First-principles data

DFT-r2SCAN predicts that the O–H complex (O_{P}–H_{i}) in GaP (gallium phosphide) (charge 0, C3v symmetry, local vibrational mode: the 2nd highest of 4, shared by the defect's O and H, 2-fold degenerate) (remark: the cell may be too small) has a harmonic wavenumber of 496 cm-1, a harmonic wavenumber (64-site cell, one k-point) of 503 cm-1 and a harmonic wavenumber (¹⁸O in place of ¹⁶O at the defect's O) of 491 cm-1. RPBE at r²SCAN's lattice predicts that Y on Hf's site next to interstitial H in HfO2 (Pca21) (charge -2, C1 symmetry, local vibrational mode: the 3rd highest of 3) has a harmonic wavenumber (96-site cell, one k-point) of 1090 cm-1. rev-vdW-DF2 predicts that the band of the rock of CH2 bonded to C and two Mo (mixed with the twist of CH2 bonded to C and two Mo; one mode per cell) at the reacting site after the step Et* → CH2=CH2* + H* (earlier: Et is adsorbed alone) on clean Mo(110) surface (lateral cell size 1.1 nm²) (remark: such values missed their lab check in r2SCAN+rVV10; the product may have lower forms) has a harmonic wavenumber of 581 cm-1. DFT-PBEsol gives the band of the Si-O stretch of OH bonded to Si (mixed with the bend of OH bonded to Si; motion of the slab's own bonds; the higher in wavenumber of 2 such; 2 modes per cell) at the reacting site after the step O-H* + Hf(MeCp)2Me(OMe) → O-Hf(MeCp)2Me* + MeOH on α-cristobalite SiO2(101) slab bearing 4.9 single silanols (≡Si-OH) per square nanometer of surface (lateral cell size 1.6 nm²) (remark: such values missed their lab check in r2SCAN+rVV10; the product may have lower forms) a harmonic wavenumber (intensity-weighted mean) of 964 cm-1. DFT-PBEsol predicts that the band of the Si-H stretch of SiH2 bonded to C and Ge (2 modes per cell) at the reacting site after the step SiH3CH3(g) → SiH2CH3* + H* (at two bonded surface atoms (bare Ge and bare Ge)) on Si(110) with adsorbed H covering the rest of the surface (lateral cell size 1.3 nm²) (remark: the product may have lower forms) has a harmonic wavenumber (intensity-weighted mean) of 2134 cm-1. DFT-r2SCAN gives Mg on Si's site next to vanadium (V, which isn't a vacancy) on Si's site in 4H-SiC (P63mc) (4H polytype, charge -1, Cs symmetry, local vibrational mode: the 4th highest of 5, mostly of atoms other than the defect's Mg, in a phonon gap) (remark: its lab check passed, but had no case like this; the structure may be metastable in r2SCAN) a harmonic wavenumber of 701 cm-1, a harmonic wavenumber (²⁶Mg in place of ²⁴Mg at the defect's Mg) of 700 cm-1 and a harmonic wavenumber (¹³C in place of ¹²C at a C 2.10 Å from the defect's Mg) of 685 cm-1. DFT-PBEsol gives the band of the antisymmetric N-H stretch of weakly hydrogen-bonded NH2 bonded to Si (the higher in wavenumber of 2 such; one mode per cell) at the reacting site after the step N-H* + HfI4 → N-HfI3* + HI on β-Si3N4(0001) with 6.0 NH2/nm² and 6.0 NH/nm² (lateral cell size 1.5 nm²) (remark: such values missed their lab check in r2SCAN+rVV10; the product may have lower forms) a harmonic wavenumber of 3499 cm-1. rev-vdW-DF2 predicts that the band of the twist of SiH2 bonded to three Ir (one mode per cell) at the reacting site before the step SiH3* → SiH2* + H* (earlier: SiH4 dissociates at its bond to H) on clean Ir(111) surface (lateral cell size 1.0 nm²) (remark: such values missed their lab check in r2SCAN+rVV10; one H had left the Si atom beforehand, which the equation doesn't show) has a harmonic wavenumber of 469 cm-1. rev-vdW-DF2 predicts that the band of the antisymmetric W-F stretch of F bonded to W (the higher in wavenumber of 2 such; one mode per cell) at the reacting site before the step O-WF5* + H2O → O-WF4(OH)* + HF (earlier: WF6 binds at O-H and loses F as HF) on amorphous InGaZnO4 with 6.9 OH per nm² (1.2 nm² cell) (remark: such values missed their lab check in r2SCAN+rVV10; one small patch, and a learned potential made the glass; less sure, as it couples to atoms that were held) has a harmonic wavenumber of 571 cm-1. r²SCAN+rVV10 gives the band of the umbrella of CH3 bonded to C (2 modes per cell) at the reacting site after the step ZnEt* → Zn* + Et* (earlier: ZnEt2 dissociates at its bond to Et) on clean Ru(0001) surface (lateral cell size 1.0 nm²) (remark: such values missed their lab check in r2SCAN+rVV10; the product may have lower forms) a harmonic wavenumber (intensity-weighted mean) of 1372 cm-1 and a harmonic wavenumber with D in place of H of 1076 cm-1.